{"compound": "reduced-density amorphous InGaZnO4 (ρ = 4.75 g cm⁻³)", "system": "O atom (bonded to 1 In, 1 Ga and 2 Zn; 3.31 Å from the defect) at interstitial H (charge -1; as H on metal; nearest metals Ga at 1.7 Å, In at 2.0 Å, In at 2.4 Å, In at 3.2 Å and Ga at 3.4 Å)", "method": "HSE06 on r2SCAN geometries", "remark": "such values missed their lab check; a learned potential made the glass; usually not the lowest form at this charge", "NQCC C_Q for ¹⁷O [MHz]": -2.40}